DFT results

Task: estimate the r²SCAN+rVV10 result for the monoclinic PdTe₅ (001) surface in P2/m (top layer half a layer of Te, then Te and Te).
Answer: specific surface energy 0.3 J m-2

Q: What does r2SCAN give for the tetragonal Pd₂RuY₃ (100) surface in P4/mmm (top layer half a layer of RuPd₂, then 3 Y)?
A: The specific surface energy is 1.6 J m-2.